Computed values

[DFT (r2SCAN)] amorphous InGaZnO4 (cooled at 270 K/ps), O atom (bonded to 1 In, 1 Ga and 2 Zn at 1.86 to 2.26 Å), defect-free, quenched sample 8 (remark: such values missed their lab check; a learned potential made the glass): NQCC C_Q for ¹⁷O = 1.81 MHz, EFG asymmetry parameter η = 0.49
[PBE0-D3(BJ) on r2SCAN+rVV10 geometries] low-density non-crystalline SiO2, one H2O molecule, at one supercell's bottleneck, with a closest H–O contact of 2.25 Å and its centre 3.12 Å from the nearest atom of the empty host (remark: not checked against measurements; the glass is a bond-switching model; a lower path may be missing): permeation activation energy E_P (maximum along the most favorable pathway through the glass, measured from the free gas) = -0.26 eV, bottleneck energy of the easiest diffusion path through the glass, relative to the most stable site = 0.18 eV